Computed values

Cs₂NaZnF₆ (cesium sodium zinc fluoride) in Fm3̄m was studied in PET-MAD-S 1.6 (machine-learned potential), where its lowest optical phonon frequency at Γ (imaginary shown as negative) equals 78.91 cm⁻¹.
Within HSE, GaIn₄As₃P₂ in R3m (at 3 gigapascals) is found to have a calculated minimum direct energy gap of 0.725 eV.
Within GGA-PBEsol, SrAg₄Sb₂ (strontium silver antimonide) in R3̄m ([112̄0] axis strained uniaxially by +1%) (remark: without LO-TO splitting) is found to have a highest optical phonon frequency at Γ of 152 cm⁻¹.
Within GGA-PBEsol, ZnCd2 in Fm-3m is found to have a cell volume per atom of 21 A^3/atom.
Within GGA-PBEsol, MnCr₇ intermetallic in I4/mmm (remark: doubtful) is found to have an average DOS within approximately ±0.2 eV of the Fermi level of 0.750 states/eV per atom, a Voigt–Reuss–Hill shear modulus of 135.4 GPa, an E_VRH of 343.1 GPa, a c11 of 416.7 GPa, a c12 of 197.5 GPa and a c13 of 120.3 GPa.
Zn2SeTe in R3m was studied in GW (G0W0@HSE06), where its calculated minimum direct energy gap equals 1.967 eV. Experiment gives ZnSe0.5Te0.5 (alloy, F-43m) a band gap of 2.3 eV.
WNi₆In intermetallic in P4/mmm was studied in BEEF-vdW, where its average DOS within approximately ±0.2 eV of the Fermi level equals 0.914 states/eV per atom.
Within TPSS, In₂BP₃ in I4̄m2 ([001] axis strained uniaxially by -1.5%) is found to have a strain energy of 1.586 meV per atom and an applied uniaxial stress (σ > 0 for tension) of -1.524 GPa.